PET-OMat-S (machine-learned potential) predicts that Hf1 N1 Zr1 [P3m1] has a modulus of rigidity (Hill average) of 76.18 GPa, an E<sub>VRH</sub> of 195.9 GPa, a C11 of 300.8 GPa, a C12 of 77.18 GPa, a C13 of 76.80 GPa and a C33 of 307.8 GPa.
HSE06 gives a neutral O vacancy (site 2 of 3) in BaO6Br2 [C2/c] (36-atom cell) a calculated largest E<sub>g</sub> near the Fermi energy of 4.303 eV and a calculated electronic gap between occupied and empty levels of 4.303 eV.
r2SCAN predicts that a C1 Cr2 N3 Ti2(11-20) slab [R-3m] (thickness t = 7.4 Å) (remark: doubtful) has a work function φ of 3.95 eV.
PET-OMat-S (machine-learned potential) predicts that a neutral Mg-on-Cd antisite defect in Cd1 Mg1 O4 Zn2 [Cmmm] (supercell size: 32 atoms, reference: pure elements) has a formation enthalpy of -3.56 eV.